First-principles data

LDA run on Pb7S3Se3Te in No. 1, neutral interstitial tellurium, 28-atom simulation cell, with respect to the elemental phases (remark: doubtful: it includes the strain energy of another functional's geometry) finished: defect formation energy = 1.24 eV
r2SCAN run on Al2Ga3Sr3 in No. 11, neutral interstitial strontium, 32-atom simulation cell, with respect to the elemental phases finished: defect formation energy = 2.73 eV
r2SCAN run on Mg6TiY in No. 123, neutral antisite yttrium on the magnesium sublattice (site 2 of 2), 32-atom simulation cell, with respect to the elemental phases finished: defect formation energy = 0.27 eV
r2SCAN run on As3Sc5 in No. 193, neutral scandium vacancy (8-fold site), scandium-rich, 48 atoms/cell finished: defect formation energy = 0.71 eV
r2SCAN+D3(BJ) run on AsIn5P3Sb in No. 8, neutral indium vacancy (next to 2 As, 1 P and 1 Sb), 30-atom simulation cell, with respect to the elemental phases finished: defect formation energy = 2.64 eV
PET-OMat-S (machine-learned potential) run on GaPd3Pt12 in No. 123, neutral platinum vacancy (site 2 of 5), 32-atom simulation cell, with respect to the elemental phases finished: defect formation energy = 0.68 eV
LDA run on Al4CaO8Sr in No. 44, neutral oxygen vacancy (site 3 of 3), 42-atom simulation cell, with respect to the elemental phases (remark: doubtful: it includes the strain energy of another functional's geometry) finished: defect formation energy = 6.85 eV
AM05 run on AsCrSe in No. 29, neutral interstitial arsenic, 24-atom simulation cell, with respect to the elemental phases (remark: doubtful: it includes the strain energy of another functional's geometry) finished: defect formation energy = 2.18 eV
PBEsol run on C6Hf2Nb3Ta in No. 164, neutral carbon vacancy (next to 3 Hf and 3 Nb), 48-atom simulation cell, with respect to the elemental phases (remark: doubtful) finished: defect formation energy = 0.85 eV
r2SCAN run on GaIn3La3 in No. 2, neutral nitrogen at an interstitial site, 28-atom simulation cell, with respect to the elemental phases finished: defect formation energy = -1.81 eV
r2SCAN+SOC run on Ag2CdSe4Sn in No. 6, neutral antisite tin on the cadmium sublattice, 32-atom simulation cell, with respect to the elemental phases (remark: doubtful: it includes the strain energy of another functional's geometry) finished: defect formation energy = 0.30 eV
r2SCAN run on Ba4NiO8Sb in No. 65, neutral interstitial barium, 28-atom simulation cell, with respect to the elemental phases (remark: doubtful) finished: defect formation energy = 1.19 eV